First-principles data

SrCa2HgF8 in Pmmm by r2SCAN → energy spacing of the two uppermost valence bands 0.02 eV
Ti4ZnC2S in P-6m2 by r2SCAN → compression modulus 150 GPa
La2AgAl4Ge3 in P-4m2 by r2SCAN → resistivity–mean free path product along the worst axis 22.2 ×10⁻¹⁶ Ω m²
Sc3Ru3Ge2P in P-62m by r2SCAN → elastic shear modulus 101 GPa, Young's modulus 251 GPa, Poisson ratio (ν) 0.25, volumetric mass density 7.23 g/cc, bulk modulus 164 GPa, universal anisotropy index (5G_V/GR + KV/KR − 6) 0.11